When orthorhombic nickel arsenate is calculated with r²SCAN+U, by a search for non-collinear orders, the M_tot (noncollinear) is 0.00 μB per formula unit.